First-principles data

compound & space group & system & method & remark & result \\
\hline
the reaction Ta(NH2)I5* → Ta(NH2)I4* + I* on N-terminated ε-TaN(10-11) & - & - & optB88-vdW//rev-vdW-DF2 & this method puts whole depositions too far uphill & reaction energy for separately adsorbed reactants and products -3.64 eV \\
clean (001)-oriented C54 TiSi2 surface & - & N atom (in C9H17N2Zr; bonded to 2 C and Zr, and to Ti of the surface) of reacted ZrCp(NMe2)3 (split into C9H17N2Zr (on Si and Ti) and C2H6N (on Ti)), surface coverage 0.64 nm⁻² & PBEsol ΔSCF on r2SCAN+rVV10 geometries & its lab check passed, but had no case like this; the thin slab distorts; the surface is metastable, as it has a lower form; other products may be lower & binding energy of the N 1s photoemission line (zero at the Fermi level, calibrated using one measured line) 398.54 eV \\
3C-SiC & F-43m & B on Si's site next to B on Si's site, 3C polytype, charge 0, Cs symmetry, local vibrational mode: the 4th highest of 4, mostly of atoms other than the defect's B and B, in a phonon gap & r2SCAN meta-GGA & - & maximum kinetic energy distribution (KED) fraction among the 3 carbon atoms 1.64 Å from the defect's boron 0.41; squared amplitude of the normalized mass-weighted eigenvector on a C atom 1.64 Å from the defect B, 2nd largest of 3 such values 0.21; E_kin(atom)/E_kin(mode) for the defect B farther from its nearest C 0.07; kinetic energy fraction of the mode localised on the 3rd largest contributor of the 3 C neighbours at 1.64 Å from the defect B 0.05 \\
NO(a) → N(a) + O(a) dissociation step on the Pt(111) facet & - & - & RPBE//rev-vdW-DF2 & not checked against measurements & reaction energy for separately adsorbed reactants and products 0.26 eV \\
a shorted capacitor of polar (Pca21) Hf0.5Zr0.5O2 (001) between Si-ended CoSi2(001) electrodes & - & 8 cation planes thick, ordered alloy, fluorite-type CoSi2 strained to fit the film, abrupt single-domain model, polarization counted from cubic fluorite, with 1/2 O removed and 1/2 F added for each outermost cation at its top interface, polarized away from the top interface & LDA on r2SCAN+rVV10 geometries & not checked against measurements; the electrode is strained by up to 5.1% & change in conduction band offset at the top electrode relative to the stoichiometric interface -0.32 eV \\
surface step Co(Me-amd)* → Co* + Me-amd* on the Co(0001) surface & - & Me-amd: N,N'-dimethylacetamidinate & r2SCAN+rVV10//rev-vdW-DF2 & the same calculation in rev-vdW-DF2 missed its lab check; the saddle has no imaginary mode on a rigid slab & forward barrier E_a,fwd, referenced to the adsorbed reactant 0.31 eV \\
wurtzite gallium(III) nitride & - & P_N–V_N pair, Cs-symmetric defect, net charge +3 & PBEsol at r2SCAN's lattice & - & average distance between the defect P atom and 4 neighboring Ga atoms 2.220 Å \\
H at an interstitial site near the interface between the WSe2 monolayer and its amorphous Al2O3 overlayer & - & interface 2, 0.4 Å deep in monolayer WSe2, binds 1 O when in charge state +1 and 1 Al when in charge state -1 & HSE06+D3(BJ) & one site in one model; its depth differs with its charge & net magnetic moment (spin only) in charge state -1 0.00 μ_B; length of the shortest bond formed by the H atom, with Al, charge state -1 1.622 Å; IAO charge of the H atom, charge state -1 -0.31 e \\
Si dangling bond (backed by three Si) with added S near the interface of SiO2 on Si0.75Ge0.25(001) strained to Si & - & at a depth of 0.8 Å in the Si0.75Ge0.25 from interface 2 & r2SCAN meta-GGA & one site in one model; shallow levels aren't counted; a lower structure may be missing; the passivant also bonds to other atoms; the defect moves or rebonds away from this site; its depth differs with its charge & stable charge state at the VBM of Si0.75Ge0.25 1 e; most stable defect charge when the Fermi energy is at the bottom of the Si0.75Ge0.25 conduction band -1 e \\
hydroxylated α-Al2O3 (0001) facet with bridge-bonded OH at a surface concentration of 15.3/nm² & - & Al atom (bonded to 3 H and N, and to O of the surface) of intact adsorbed AlH3(NEtMe2), surface coverage 0.73 nm⁻² & PBEsol ΔSCF on r2SCAN+rVV10 geometries & its lab check passed, but had no case like this & ΔBE(Al 2p3/2) vs. the substrate peak -0.02 eV \\
gaseous SnMe3Et & - & name: ethyltrimethyltin & G0W0@ωB97X-D3(BJ)//ωB97X-D3(BJ) & not checked against measurements & ionisation energy of occupied level 8, counted from the highest, degenerate levels grouped 15.1 eV; ionisation energy of occupied level 9, counted from the highest, degenerate levels grouped 15.2 eV; ionisation energy of occupied level 10, counted from the highest, degenerate levels grouped 20.0 eV; ionisation energy of occupied level 11, counted from the highest, degenerate levels grouped 21.8 eV; ionisation energy of occupied level 12, counted from the highest, degenerate levels grouped 22.3 eV; ionisation energy of occupied level 13, counted from the highest, degenerate levels grouped 23.8 eV \\
amorphous Ga-Zn oxide (Ga:Zn = 1:2) & - & nearest metal to an H on metal at interstitial H (charge -1) & LAK on r2SCAN geometries & such values missed their lab check; a learned potential made the glass; some sites include a lasting rearrangement of the glass; most sites probably have a lower form & average absolute value of e²qQ/h (C_Q) for ⁶⁷Zn at 22 such sites occupied by zinc 21.5 MHz; lowest absolute value of C_Q(⁶⁷Zn) across 22 Zn-occupied sites 10.6 MHz; largest absolute ⁶⁷Zn quadrupole coupling constant C_Q among 22 sites occupied by Zn 36.5 MHz; 1σ spread in the magnitude of C_Q(⁶⁷Zn) across 22 Zn sites 6.8 MHz; mean abs(C_Q) of ⁶⁷Zn over 19 sites coordinated by 3 O and 1 H 21.6 MHz; mean abs(C_Q) of ⁶⁷Zn over 3 sites coordinated by 4 O and 1 H 20.8 MHz \\